Simulation summary

At the r²SCAN-L level, an isolated sheet of ordered Ga₀.₅Al₀.₅Se₀.₅S₀.₅ (double layer, interlayer rotation 180°, Se at the S top site) (remark: doubtful) shows an ionization energy of 5.08 eV. At the DFT (r2SCAN) level, an isolated sheet of LaFI₂ (parallel-stacked bilayer, I on top of La) shows an ionization energy of 6.78 eV. At the hybrid DFT (HSE06) level, an isolated sheet of chromium sulfide chloride (double layer, interlayer rotation 180°, Cl at the Cr top site) (remark: doubtful) shows an ionization energy of 7.88 eV. At the rVV10 level, an isolated sheet of Te₂As₂S (double layer, interlayer rotation 180°, Te at the S top site) shows an ionization energy of 5.05 eV. According to DFT (LDA), an isolated sheet of Po₃Bi₂ (bilayer, 180° twist, Po above subsurface Po) (remark: doubtful) has an ionization energy of 4.82 eV. According to rev-vdW-DF2, a sheet of NbS2H has an ionization energy of 6.89 eV. According to r²SCAN+rVV10, a sheet of BSe (two layers, turned 180°, Se over Se) has an ionization energy of 5.78 eV. At the rev-vdW-DF2 level, a sheet of In2SeS (two layers, turned 180°, S over Se) (remark: doubtful) shows an ionization energy of 5.89 eV. According to TASK, a sheet of VSe2H (two layers, parallel, Se over V) has an ionization energy of 5.65 eV. According to HSE12, a sheet of PbAt2 (two layers, turned 180°, At over a deeper At) has an ionization energy of 6.42 eV. At the r²SCAN+D3(BJ) level, an isolated sheet of germanium phosphide (parallel-stacked bilayer, P on top of Ge) shows an ionization energy of 5.38 eV. At the r²SCAN+D3(BJ) level, an isolated sheet of Te₂Se (double layer, interlayer rotation 180°, Te at the Se top site) (remark: doubtful) shows an ionization energy of 5.78 eV. At the hybrid DFT (HSE06) level, an isolated sheet of lead bismuth sulfide (Pb₂Bi₂S₅) (parallel-stacked bilayer, S on top of Bi) (remark: doubtful: the run may have ended in a false, metastable or unconverged electronic or spin state) shows an ionization energy of 6.49 eV. At the HISS level, an isolated sheet of nickel dioxide (bilayer, parallel stacking, O above subsurface O) shows an ionization energy of 10.47 eV. At the rVV10 level, an isolated sheet of calcium indium sulfide (Ca₂In₂S₅) shows an ionization energy of 5.78 eV. According to r²SCAN+rVV10, an isolated sheet of CaTlSCl (parallel-stacked bilayer, Tl on top of Ca) (remark: doubtful) has an ionization energy of 7.18 eV. At the DFT (r2SCAN) level, an isolated sheet of CaMgSbI (parallel-stacked bilayer, I on top of Ca) shows an ionization energy of 5.43 eV. At the optB88-vdW level, a sheet of Sb2SSe2 (two layers, turned 180°, Se over Se) shows an ionization energy of 5.59 eV. At the r²SCAN+D3(BJ) level, an isolated sheet of silicon disulfide (bilayer, parallel stacking, S above subsurface S) shows an ionization energy of 6.73 eV.